- orthorhombic Ba₃ZrNbSnO₉ [Amm2]: DFT (PBEsol) (remark: doubtful) density of states within about 0.4 eV of the Fermi energy 0.215 states/eV per atom
- NaNb4O5F [P4/mmm]: SCAN density of states within about 0.4 eV of the Fermi energy 0.200 states/eV per atom
- hexagonal MgMn₆Ga₃As₃ [P6̄m2]: DFT (PBE) density of states within about 0.4 eV of the Fermi energy 0.588 states/eV per atom, spin polarisation near the Fermi level -13.11 %, largest local magnetic moment (spin contribution) 2.170 μB
- hexagonal ReSeO₆ [P6/mmm]: r²SCAN+rVV10 (remark: doubtful) density of states within about 0.4 eV of the Fermi energy 0.191 states/eV per atom
- MgNi4S6 [R-3]: DFT (PBEsol) density of states within about 0.4 eV of the Fermi energy 0.586 states/eV per atom
- trigonal W₂MoReS₈ [P3m1], (112̄0)-plane biaxial strain: +1.6%, cell clamped out of plane: PBE+D3(BJ) density of states within about 0.4 eV of the Fermi energy 0.257 states/eV per atom, strain energy 3.436 meV per atom, mean in-plane stress σ∥ (positive = tensile) 2.051 GPa
- trigonal Mo₃ReS₅Se₃ [P3m1], +2.4% uniaxial deformation along [112̄0]: DFT (LDA) density of states within about 0.4 eV of the Fermi energy 0.316 states/eV per atom
- trigonal Hf₃Zr₂S₅Te₅ [P3m1], (0001)-plane biaxial strain: +1.5%, cell clamped out of plane: DFT (LDA) (remark: doubtful) density of states within about 0.4 eV of the Fermi energy 0.205 states/eV per atom
- orthorhombic BaAgFeAs₂ [F222]: DFT (PBE) density of states within about 0.4 eV of the Fermi energy 0.442 states/eV per atom, largest local magnetic moment (spin contribution) 2.888 μB
- rhombohedral CoAl (cobalt monoaluminide) [R3̄m], ferromagnetically ordered: DFT (PBE) density of states within about 0.4 eV of the Fermi energy 0.909 states/eV per atom, spin polarisation near the Fermi level -35.07 %, largest local magnetic moment (spin contribution) 0.713 μB
- WNbTe4 [P21/m]: LAK density of states within about 0.4 eV of the Fermi energy 0.346 states/eV per atom
- FeMn2O4 [Fd-3m], on the lattice of FeNi2O4: DFT (PBE) density of states within about 0.4 eV of the Fermi energy 0.706 states/eV per atom, spin polarisation near the Fermi level -98.14 %, largest local magnetic moment (spin contribution) 3.311 μB
- orthorhombic TiMo₂ReS₈ [Pmm2], -1% (010) biaxial strain: PBE+D3(BJ) density of states within about 0.4 eV of the Fermi energy 0.446 states/eV per atom, strain energy 2.581 meV per atom, mean in-plane stress σ∥ (positive = tensile) -2.265 GPa
- trigonal WMo₃N₄ [P3m1], P3m1-type order, 6% pairs of dissimilar atoms: DFT (LDA) density of states within about 0.4 eV of the Fermi energy 0.388 states/eV per atom, relative energy vs. P3̄m1 ordering -16.29 meV per atom
- trigonal Ti₃Ta₃C₄Si₂ [P3m1], +1.5% (101̄0) biaxial strain: AM05 density of states within about 0.4 eV of the Fermi energy 0.376 states/eV per atom
- hexagonal Ti₃C₂Ta [P6₃/mmc]: DFT (PBEsol) density of states within about 0.4 eV of the Fermi energy 0.592 states/eV per atom
- hexagonal Ta₅Ge₃ [P6₃/mcm], at the lattice parameters of Ta₅Si₃: DFT (PBEsol) (remark: doubtful) density of states within about 0.4 eV of the Fermi energy 0.612 states/eV per atom
- In2Al4N5As [P3m1]: rev-vdW-DF2 density of states within about 0.4 eV of the Fermi energy 0.120 states/eV per atom
- K3Co2Cl7 [I4/mmm]: DFT (LDA) (remark: doubtful) density of states within about 0.4 eV of the Fermi energy 0.794 states/eV per atom, spin polarisation near the Fermi level -73.99 %
- Pd2Co7Sn3 [P3m1]: WC density of states within about 0.4 eV of the Fermi energy 1.196 states/eV per atom, spin polarisation near the Fermi level -63.17 %, largest local magnetic moment (spin contribution) 1.690 μB
- V5B2Si [I4/mcm], +2% uniaxial strain along [110]: DFT (r2SCAN) density of states within about 0.4 eV of the Fermi energy 0.439 states/eV per atom, strain energy 5.672 meV per atom, σ (uniaxial, tension positive) 8.099 GPa
- tetragonal WVO₄ [P4̄2₁m]: rVV10+U density of states within about 0.4 eV of the Fermi energy 0.269 states/eV per atom, spin polarisation near the Fermi level -63.48 %, largest local magnetic moment (spin contribution) 1.460 μB
- monoclinic CdNi₃O₄ [C2/m]: DFT (PBE) density of states within about 0.4 eV of the Fermi energy 0.199 states/eV per atom, largest local magnetic moment (spin contribution) 1.549 μB
- V4SSe7 [P3m1], on the lattice of Nb4SSe7: DFT (LDA) density of states within about 0.4 eV of the Fermi energy 0.662 states/eV per atom, spin polarisation near the Fermi level -15.21 %, largest local magnetic moment (spin contribution) 0.685 μB